Computed values

Task: estimate the r2SCAN result for a Zn-for-Ag substitution in Ag1 Au3 Cs4 (No. 25) (1-in-4 replacement).
Answer: substitution energy -0.06 eV

Task: estimate the PBEsol result for a Rh-for-Co substitution (site 1 of 2) in Co2 O5 Sr2 (No. 8) (1-in-8 replacement).
Answer: substitution energy 0.86 eV

Q: What does r2SCAN give for a C-for-Sn substitution in ordered Si0.5Ge0.375Sn0.125 (No. 5) (1-in-6 replacement)?
A: The substitution energy is 0.55 eV.

Task: estimate the MACE-MPA-0 (machine-learned potential) result for a Co-for-Ni substitution in Ni1 Pt7 (No. 225) (1-in-4 replacement).
Answer: substitution energy -0.01 eV